Simulation summary

1. GaCoF6 [R-3]: DFT (PBEsol) density of states within about 0.2 eV of the Fermi energy 0.767 states/eV per atom, spin polarisation in the vicinity of the Fermi level -100 %, highest spin magnetic moment among all atomic sites 3.111 μB
2. TaCo3 [P63/mmc]: DFT (r2SCAN) volumetric mass density 12.74 g/cm^3, mean distance to the closest neighbouring atom 2.456 Å, lattice parameter a 5.115 Å, c lattice constant 4.114 Å, mean distance d_avg of the 12 nearest atoms from the Ta site 2.569 Å [experiment: TaCo3 (α, Cu3Au type, Pm-3m): density = 12.25 g/cm³ (X-ray density, metastable phase, X-ray diffraction)]
3. Sc4Al3N7 [R3m]: DFT (PBEsol) formation energy per atom -1.69 eV atom⁻¹
4. Mg7S2Se2Te3 [R3m], biaxially strained by -0.75% in the (11-20) plane: PET-OMAD-S (machine-learned potential) total energy per atom referenced to zero strain 0.627 meV per atom, average in-plane stress (σ_xx + σ_yy)/2 (tensile > 0) -0.489 GPa
5. Sr2Zn3Al [P-6m2], biaxially strained by +2% in the (11-20) plane: WC density of states within about 0.2 eV of the Fermi energy 0.647 states/eV per atom
6. Zn2Pb3S3Se2 [Imm2]: DFT (PBEsol) formation energy per atom -0.44 eV atom⁻¹
7. Na2IrBr6 [Fm-3m]: rMGGAC density of states within about 0.2 eV of the Fermi energy 0.877 states/eV per atom
8. Ba2MnNbO6 [Fm-3m], spins alternating (111) planes: DFT (r2SCAN) cell volume per atom 13.3 A^3/atom
9. Sc3SiS2 [Immm], biaxially strained by -1% in the (001) plane: DFT (r2SCAN) distance from S to its farthest first-shell neighbor 2.659 Å, perpendicular strain ε_⊥ along the (001) normal 0.607 %
10. Pb2SnMgTe4 [R-3m]: DFT (r2SCAN) formation energy per atom -0.55 eV atom⁻¹
11. MgZnSSe [Pm], biaxially strained by -0.8% in the (001) plane: DFT-LDA cell volume per atom 21.5 A^3/atom
12. SiSn [P3m1]: DFT (PBEsol) theoretical bandgap 0.30 eV
13. Ir3CuZn4 [Cmcm]: DFT-LDA density of states within about 0.4 eV of the Fermi energy 0.437 states/eV per atom
14. Ca2WInO6 [Fm-3m], same cell size and shape as Ba2WInO6: LDA (VWN) (remark: doubtful: the average over energy may be far from the value at the Fermi level itself, and can even change the other way) density of states within about 0.2 eV of the Fermi energy 0.730 states/eV per atom
15. Ta5Sn [Cmmm]: SOGGA theoretical bandgap 0.00 eV
16. LaNiO6Cl [P312]: HISS (remark: not the ground state) wavenumber of the lowest-lying optical phonon at the Brillouin zone centre (negative if imaginary) 119.3 cm^-1